Simulation summary

Task: estimate the DFT-HSE06 result for P on Si's site with added H near the interface of nitrided SiO2 on 4H-SiC(11-20) (interface 1, depth 2.2 Å on the 4H-SiC side) (remark: one site in one model; a metastable level; its depth differs with its charge; this method missed its lab check).
Answer: Fermi level above the 4H-SiC VBM at which charge states +2 and +1 have equal formation energy 2.64 eV and Fermi level above the 4H-SiC VBM at which charge states +1 and 0 have equal formation energy 1.79 eV